Simulation summary

reduced-density amorphous InGaZnO<sub>4</sub> (ρ = 4.75 g cm⁻³), O atom (bonded to 2 In, 1 Ga and 1 Zn at 1.87 to 2.46 Å), defect-free, melt-quenched sample 3 by r²SCAN (remark: such values missed their lab check; a learned potential made the glass) => quadrupole coupling C_Q of ¹⁷O 3.99 MHz, field-gradient asymmetry η 0.37